Simulation summary

PET-OMat-S (machine-learned potential) gives the magnesium cadmium zinc oxide MgCdZn2O4 [No. 38] ([010] axis strained by +1.6%, remaining dimensions unchanged) (remark: without LO-TO splitting) a highest phonon wavenumber at q = 0 (without LO–TO splitting) of 549 cm⁻¹.

MACE-MPA-0 (machine-learned potential) gives MgZnSi2O6 [No. 8] (remark: without LO-TO splitting) a highest phonon wavenumber at q = 0 (without LO–TO splitting) of 975 cm⁻¹.

EAM (force field) predicts that intermetallic CoPd2Fe [No. 123] (remark: without LO-TO splitting) has a highest phonon wavenumber at q = 0 (without LO–TO splitting) of 252 cm⁻¹.

vdW-DF-cx predicts that the magnesium zinc oxide MgZn2O3 [No. 156] (remark: without LO-TO splitting) has a highest phonon wavenumber at q = 0 (without LO–TO splitting) of 591 cm⁻¹.

PET-OMat-S (machine-learned potential) gives Ti2Pt2GeSi [No. 115] (remark: without LO-TO splitting) a highest phonon wavenumber at q = 0 (without LO–TO splitting) of 329 cm⁻¹.

GGA-PBE predicts that hexagonal sodium antimonide ((0001) plane strained biaxially by -0.8%) (remark: without LO-TO splitting) has a highest phonon wavenumber at q = 0 (without LO–TO splitting) of 209 cm⁻¹.

MACE-MPA-0 (machine-learned potential) gives the scandium zinc aluminum oxide ScZnAlO4 [No. 160] (-3% biaxial (0001) strain at constant perpendicular cell length) (remark: without LO-TO splitting) a highest phonon wavenumber at q = 0 (without LO–TO splitting) of 700 cm⁻¹.

MACE-MPA-0 (machine-learned potential) gives YSc2AlN4 [R-3m] (remark: without LO-TO splitting) a highest phonon wavenumber at q = 0 (without LO–TO splitting) of 647 cm⁻¹.

GGA-PBEsol predicts that silicon dicarbide [No. 164] ((0001) plane strained biaxially by +1%) (remark: without LO-TO splitting) has a highest phonon wavenumber at q = 0 (without LO–TO splitting) of 1171 cm⁻¹.

MACE-MPA-0 (machine-learned potential) predicts that Ca3VCAs2 [P-6m2] (remark: without LO-TO splitting) has a highest phonon wavenumber at q = 0 (without LO–TO splitting) of 307 cm⁻¹.

MACE-MPA-0 (machine-learned potential) gives CoPdSn4 [P4/mmm] (remark: without LO-TO splitting) a highest phonon wavenumber at q = 0 (without LO–TO splitting) of 177 cm⁻¹.

GGA-PBEsol gives Pb2SbNbO6 [No. 38] (remark: without LO-TO splitting) a highest phonon wavenumber at q = 0 (without LO–TO splitting) of 727 cm⁻¹.

LDA gives SnO2 [Fd-3m] (remark: without LO-TO splitting) a highest phonon wavenumber at q = 0 (without LO–TO splitting) of 971 cm⁻¹. Measurements on SnO2 (rutile, P42/mnm) find a highest zone-centre phonon of 782 cm⁻¹ (single crystal, B2g, Raman active).

GFN1-xTB (tight binding) gives 4H-germanium [No. 194] (sheared by +3.38% between the [1-100] and [0001] axes) (remark: without LO-TO splitting) a highest phonon wavenumber at q = 0 (without LO–TO splitting) of 231 cm⁻¹. Experimentally, unstrained Ge (diamond type, Fd-3m) has a highest zone-centre phonon of 301 cm⁻¹ (Raman scattering).

GGA-PBEsol gives a nanosheet of titanium disulfide (remark: without LO-TO splitting) a highest phonon wavenumber at q = 0 (without LO–TO splitting) of 388 cm⁻¹.

EAM (force field) gives intermetallic TiTaCo3Al3 [No. 25] (remark: doubtful: it relaxed to a cell whose proportions differ from the given one's by over 8%; without LO-TO splitting) a highest phonon wavenumber at q = 0 (without LO–TO splitting) of 329 cm⁻¹.